[r2SCAN+rVV10] YCd2BiO6 (R3): cell volume per atom = 13.8 Å3/atom